Computed values

copper gallium bromide (CuGaBr4) (P-42c) / r²SCAN+rVV10 / change of the mean refractive index with pressure: 45.88 10⁻³ per GPa / largest stress-optic coefficient: 48.6 per TPa / largest acousto-optic figure of merit for longitudinal sound: 66.73 10⁻¹⁵ s³/kg / largest Brillouin figure n⁷p²/ρv: 702.1 10⁻⁹ m² s/kg
MgPbGeO4 (Pnma) / r²SCAN+rVV10 / change of the mean refractive index with pressure: 8.84 10⁻³ per GPa / largest stress-optic coefficient: 20.95 per TPa / largest acousto-optic figure of merit for longitudinal sound: 13.8 10⁻¹⁵ s³/kg / largest Brillouin figure n⁷p²/ρv: 352.8 10⁻⁹ m² s/kg
Li2CN2 (I4/mmm) / r²SCAN+rVV10 / change of the mean refractive index with pressure: 5.91 10⁻³ per GPa / largest stress-optic coefficient: 59.04 per TPa / largest acousto-optic figure of merit for longitudinal sound: 1.60 10⁻¹⁵ s³/kg / largest Brillouin figure n⁷p²/ρv: 389.2 10⁻⁹ m² s/kg
cesium lead oxide (Cs2Pb2O3) (I213) / r2SCAN / change of the mean refractive index with pressure: 37.78 10⁻³ per GPa / largest stress-optic coefficient: 38.04 per TPa / largest acousto-optic figure of merit for longitudinal sound: 66.21 10⁻¹⁵ s³/kg / largest Brillouin figure n⁷p²/ρv: 448.5 10⁻⁹ m² s/kg
ammonium chloride (P-43m) / r²SCAN+rVV10 / change of the mean refractive index with pressure: 14.68 10⁻³ per GPa / largest stress-optic coefficient: 7.5 per TPa / largest acousto-optic figure of merit for longitudinal sound: 3.80 10⁻¹⁵ s³/kg / largest Brillouin figure n⁷p²/ρv: 187.4 10⁻⁹ m² s/kg
Cs2PbI2Cl2 (I4/mmm) / r²SCAN+rVV10 / change of the mean refractive index with pressure: 44.63 10⁻³ per GPa / largest stress-optic coefficient: 21.36 per TPa / largest acousto-optic figure of merit for longitudinal sound: 73.4 10⁻¹⁵ s³/kg / largest Brillouin figure n⁷p²/ρv: 530.3 10⁻⁹ m² s/kg
K2MgMo2O8·2H2O (P-1) / r²SCAN+rVV10 / change of the mean refractive index with pressure: 15.76 10⁻³ per GPa / largest acousto-optic figure of merit for longitudinal sound: 12.6 10⁻¹⁵ s³/kg / largest Brillouin figure n⁷p²/ρv: 248.7 10⁻⁹ m² s/kg
cadmium cyanamide (R-3m) / r²SCAN+rVV10 / change of the mean refractive index with pressure: 2.21 10⁻³ per GPa / largest stress-optic coefficient: 63 per TPa / largest acousto-optic figure of merit for longitudinal sound: 1.08 10⁻¹⁵ s³/kg / largest Brillouin figure n⁷p²/ρv: 206.9 10⁻⁹ m² s/kg
barium niobium oxide (Ba5Nb4O15) (P-3m1) / r²SCAN+rVV10 / change of the mean refractive index with pressure: 3.59 10⁻³ per GPa / largest stress-optic coefficient: 5.64 per TPa / largest acousto-optic figure of merit for longitudinal sound: 1.51 10⁻¹⁵ s³/kg / largest Brillouin figure n⁷p²/ρv: 103 10⁻⁹ m² s/kg
KNa7Be4I16 (Pm) / r2SCAN / change of the mean refractive index with pressure: 49.76 10⁻³ per GPa / largest stress-optic coefficient: 17.47 per TPa / largest acousto-optic figure of merit for longitudinal sound: 72.27 10⁻¹⁵ s³/kg / largest Brillouin figure n⁷p²/ρv: 347.8 10⁻⁹ m² s/kg
TlZnMoO5H (P31) / r²SCAN+rVV10 / change of the mean refractive index with pressure: 37.99 10⁻³ per GPa / largest acousto-optic figure of merit for longitudinal sound: 82 10⁻¹⁵ s³/kg / largest Brillouin figure n⁷p²/ρv: 648 10⁻⁹ m² s/kg
rubidium bromate (R3m) / r2SCAN / change of the mean refractive index with pressure: 32.31 10⁻³ per GPa / largest stress-optic coefficient: 17.8 per TPa / largest acousto-optic figure of merit for longitudinal sound: 33.4 10⁻¹⁵ s³/kg
barium tellurite (P21/m) / r²SCAN+rVV10 / change of the mean refractive index with pressure: 15.59 10⁻³ per GPa / largest stress-optic coefficient: 24.46 per TPa / largest acousto-optic figure of merit for longitudinal sound: 49.45 10⁻¹⁵ s³/kg / largest Brillouin figure n⁷p²/ρv: 511 10⁻⁹ m² s/kg
MgTlSiTe3 (P-31m) / r²SCAN+rVV10 / change of the mean refractive index with pressure: 39.15 10⁻³ per GPa / largest stress-optic coefficient: 33.49 per TPa / largest acousto-optic figure of merit for longitudinal sound: 75.2 10⁻¹⁵ s³/kg / largest Brillouin figure n⁷p²/ρv: 1941 10⁻⁹ m² s/kg
Na6MgCH4I8 (F-43m) / r2SCAN / change of the mean refractive index with pressure: 29.96 10⁻³ per GPa / largest stress-optic coefficient: 0.86 per TPa / largest acousto-optic figure of merit for longitudinal sound: 15.46 10⁻¹⁵ s³/kg / largest Brillouin figure n⁷p²/ρv: 181.3 10⁻⁹ m² s/kg
TeCl4 (Pna21) / r²SCAN+rVV10 / change of the mean refractive index with pressure: 109.25 10⁻³ per GPa / largest stress-optic coefficient: 36.67 per TPa / largest acousto-optic figure of merit for longitudinal sound: 200.2 10⁻¹⁵ s³/kg / largest Brillouin figure n⁷p²/ρv: 2142.1 10⁻⁹ m² s/kg